Simulation summary

With HSE06-D3(BJ)//r2SCAN+rVV10, we obtain for the reaction [C5H13O2Si]* + Ru(chd)(CO)3 → [C5H13O2Si]Ru(chd)(CO)2* + CO (Ru(chd)(CO)3 = tricarbonyl(1,3-cyclohexadiene)ruthenium) at a full inhibitor layer of trimethoxy(propyl)silane (bound by Si(nPr)(OMe)3 + H* → SiC5H13O2* + CH4O; 2.8 per nm²), less one molecule per cell, on a-SiO2 with a surface OH coverage of 4.1 per nm² (cell footprint 1.45 nm²) (remark: not checked against measurements; an unconfirmed saddle; one patch of a glass that a learned potential made; the slab has a lower form) an ETS relative to the separated reactants of 1.16 eV and an activation energy Ea referenced to the adsorbed state of 1.92 eV. Calculations on the reaction RuCpEt(CO)2 → RuC9H10O2* (in which the surface's Si-N bond parts; RuCpEt(CO)2 = dicarbonyl(cyclopentadienyl)(ethyl)ruthenium) at a full inhibitor layer of acetic acid (bound by AcOH + NH2* → C2H3O2* + NH3; 4.3 per nm²), less one molecule per cell, on a-Si3N4 surface bearing 4.3 NH2 groups and 4.3 NH groups per nm² (cell footprint 1.16 nm²) with optB88-vdW//r2SCAN+rVV10 (remark: not checked against measurements; its edge-sharing tetrahedra may be unusually reactive; one patch of a glass that a learned potential made; the slab has a lower form) yield an ETS relative to the separated reactants of 0.49 eV, an activation energy Ea referenced to the adsorbed state of 1.51 eV, a change in transition-state energy due to the inhibitor (inhibited − uninhibited, most favorable site on each) of 0.26 eV and an E(adsorbed products) − E(separated reactants) of -0.90 eV. Calculations on the reaction [C2H5O]* + Mo(NtBu)2(NMe2)2 → NMe2* + [C2H5O]Mo(NtBu)2(NMe2) (Mo(NtBu)2(NMe2)2 = bis(tert-butylimido)bis(dimethylamido)molybdenum) at a full inhibitor layer of ethanol (bound by EtOH + OH* → C2H5O* + H2O; 5.4 per nm²) on amorphous Al2O3 with 7.2 OH per nm² (1.11 nm² cell) with r2SCAN+rVV10 (remark: not checked against measurements; from a constrained structure, not a true saddle; one patch of a glass that a learned potential made; the constraint may raise the top; the products lie above the transition state; the slab has a lower form) yield an ETS relative to the separated reactants of 0.99 eV. Calculations on the reaction Hf(NMe2)4 → HfC8H24N4(H)* (in which the surface's O-H bond parts, with what it took from the surface in brackets; Hf(NMe2)4 = tetrakis(dimethylamido)hafnium) at a full inhibitor layer of benzenethiol (bound by PhSH + OH* → C6H5S* + H2O; 4.2 per nm²), less one molecule per cell, on a-HfO2 with a surface OH coverage of 6.7 per nm² (cell footprint 1.19 nm²) with HSE06-D3(BJ)//r2SCAN+rVV10 (remark: not checked against measurements; an unconfirmed saddle; one patch of a glass that a learned potential made) yield an ETS relative to the separated reactants of -0.78 eV, an activation energy Ea referenced to the adsorbed state of 0.19 eV and a change in transition-state energy due to the inhibitor (inhibited − uninhibited, most favorable site on each) of 1.70 eV. Calculations on the reaction HfCp(NMe2)3 → C11H22HfN3* + H* (by C-H scission; HfCp(NMe2)3 = (cyclopentadienyl)tris(dimethylamido)hafnium) at a full inhibitor layer of hexanethiol (bound by HexSH → C6H13S* + ½ H2; 6.1 per nm²), less one molecule per cell, on clean W(110) surface (cell footprint 1.48 nm²) with optB88-vdW//r2SCAN+rVV10 (remark: not checked against measurements; from a constrained structure, not a true saddle; the inhibitors move aside, over an unknown barrier; the reference layer relaxed to a lower form) yield an ETS relative to the separated reactants of 5.22 eV, an activation energy Ea referenced to the adsorbed state of 6.26 eV and a change in transition-state energy due to the inhibitor (inhibited − uninhibited, most favorable site on each) of 7.74 eV. With r2SCAN+rVV10, we obtain for the reaction [C4H9S]* + InMe3 → Me* + [C4H9S]InMe2* (InMe3 = trimethylindium) at a full inhibitor layer of butanethiol (bound by BuSH → C4H9S* + ½ H2; 5.9 per nm²), less one molecule per cell, on clean Mo(110) surface (cell footprint 1.54 nm²) (remark: not checked against measurements; from a constrained structure, not a true saddle) an ETS relative to the separated reactants of -0.50 eV. With rev-vdW-DF2//r2SCAN+rVV10, we obtain for the reaction Mo(PhEt)2 → C16H19Mo* + H* (by C-H scission, on the surface's metal atoms; Mo(PhEt)2 = bis(ethylbenzene)molybdenum) at a full inhibitor layer of pyridine (bound by pyridine → C5H4N* + ½ H2; 4.5 per nm²) on bare TiN(100) (1.78 nm² cell) (remark: not checked against measurements; a structure isn't fully relaxed; its electronic state is in doubt; other bonds change too; the inhibitors move aside, over an unknown barrier) an ETS relative to the separated reactants of 2.07 eV and a change in transition-state energy due to the inhibitor (inhibited − uninhibited, most favorable site on each) of 1.89 eV. With r2SCAN+rVV10, we obtain for the reaction Hf(NMe2)4 → Hf(NMe2)3* + NMe2* (Hf(NMe2)4 = tetrakis(dimethylamido)hafnium) at a full inhibitor layer of CF3COOH (bound by CF3COOH → C2O2F3* + ½ H2; 6.3 per nm²) on clean Ru(0001) surface (cell footprint 1.57 nm²) (remark: not checked against measurements; from a constrained structure, not a true saddle; the inhibitors move aside, over an unknown barrier) an ETS relative to the separated reactants of 4.94 eV and a change in transition-state energy due to the inhibitor (inhibited − uninhibited, most favorable site on each) of 8.13 eV. With r2SCAN+rVV10, we obtain for the reaction Si-C + H2 → Si-H + H-C of one molecule with one Si-C bond in non-crystalline SiBCN with 8 atom % H (represented by Si28B24N54C8H10) (cleavage of one 1.82 Å bond selected for a low-lying TS, attacked Si coordinated to 3 N and 1 C, departing C to 1 B and 2 Si at 106° and 133° relative to the cleaved bond) (remark: barely checked against measurements; the glass is a bond-switching model; other bonds change too; this glass's gap and easiest reactions may be those of defects; probably about 0.2 eV too low, to judge by coupled cluster on molecules; the attacked bond doesn't fully break; counted from a lower form of the glass) an energy of the activated complex relative to the free gas and the bare glass of 1.35 eV. Calculations on the reaction O-H* + SiMe2(NMe2)2 → O-SiMe2(NMe2)* + HNMe2 (with further changes of bonds; SiMe2(NMe2)2 = bis(dimethylamino)dimethylsilane) on OH-terminated a-WO3 (4.1 OH/nm²) as a model for tungsten native oxide (cell footprint 1.46 nm²) with r2SCAN+rVV10 (remark: this method missed its lab check on barriers; a lower path may exist; one patch of a glass that a learned potential made; other bonds change too; the saddle may be that of another motion) yield an ETS relative to the separated reactants of -1.32 eV and a largest barrier from any local minimum along the path of 0.36 eV. Calculations on the reaction HfCp(NMe2)3 → C11H22HfN3* + H* (by C-H scission; HfCp(NMe2)3 = (cyclopentadienyl)tris(dimethylamido)hafnium) at a full inhibitor layer of 1-hexyne (bound by BuCCH → C6H9* + ½ H2; 6.1 per nm²), less one molecule per cell, on clean Cu(111) surface (cell footprint 1.48 nm²) with rev-vdW-DF2//r2SCAN+rVV10 (remark: not checked against measurements; a surface atom is drawn up, over an unknown barrier; from a constrained structure, not a true saddle) yield an ETS relative to the separated reactants of 2.72 eV, an activation energy Ea referenced to the adsorbed state of 3.33 eV and a change in transition-state energy due to the inhibitor (inhibited − uninhibited, most favorable site on each) of 3.07 eV.